DFT results

hexagonal magnesium titanium carbide (MgTi₂C) (P6₃/mmc, no. 194) | HSE06 | near-Fermi-level density of states (DOS, window half-width ≈ 0.4 eV): 0.509 states/eV per atom
trigonal intermetallic Sc₂HfIr₂ (P3̄m1, no. 164), (112̄0) facet, film thickness 8.9 Å | optB88-vdW | workfunction: 4.00 eV
rhombohedral ordered Hf₀.₂₅Zr₀.₇₅S₂ (R3̄m, no. 166), two-dimensional structure, 3-layer stack | r²SCAN+D3(BJ) | ionization energy: 6.73 eV
cubic titanium zinc nitride (Ti₃Zn₃N) (Fd3̄m, no. 227), In_Zn defect (6-fold site), 1-in-12 replacement | r²SCAN+rVV10 | substitution energy: 0.53 eV
orthorhombic intermetallic MgZr₃ (Pmmn, no. 59), V_Mg× defect, 32-atom cell, Mg-rich growth conditions | PET-MAD-S 1.6 (machine-learned potential) | ΔEf: 1.87 eV
hexagonal trivanadium tetrasulfide (V₃S₄) (P6₃/m, no. 176), I_S defect (4-fold site), 1-in-16 replacement | PBEsol | substitution energy: 1.47 eV
orthorhombic NaBi₃O₄Br₂ (Amm2, no. 38), (110) facet, film thickness 7.8 Å | r²SCAN+D4 | EA: 2.84 eV
orthorhombic BeSiP₂ (Pmn2₁, no. 31) | PBEsol | bulk modulus K: 95 GPa